First-principles data

DFT-HSE06 predicts that the Si_Ga–O_As center in cubic gallium arsenide (charge +1, spin 1/2, about C1 symmetry, nucleus: As with 4 Ga at 2.44 to 2.45 Å, 2.45 Å from the atom with the most spin) (remark: this charge is never the stable one; the isotropic part lacks core polarization; in a test radical the isotropic part was over 25% off the all-electron value) has an A_iso(⁷⁵As) of 90.8 MHz and a ⁷⁵As dipolar hyperfine coupling A_dip (A∥ = A_iso + 2A_dip) of 20.8 MHz.